Simulation summary

formula & case & method & remark & energy of the substitutional Au above the most stable state of Au there [eV] & energy of the pair of substitutional Au and a vacancy on Cu sites above the most stable state of Au there [eV] & energy of the Au interstitial or interstitialcy above the most stable state of Au there [eV] \\
\hline
lateral Au diffusion within the coincidence-lattice interface of Cu(111) on Ti-terminated TiN(111) & domain-matched at 4:3 surface unit cells, 30° twist, TiN carrying strains of -2.4% and -2.4% & DFT (PBEsol) & the same calculation in r2SCAN missed its lab check; an idealized interface & 0.00 & 0.82 & 1.09 \\